{"formula": "SiClCH3 adsorbed at the (011) face of IrSi with Si termination (axis convention b < a < c)", "xc": "rev-vdW-DF2", "remark": "this method missed its lab check; some starts fell apart, so it may be short-lived", "formation energy (against CH4(g), SiH4(g), HCl(g) and H2(g)) [eV]": -2.28}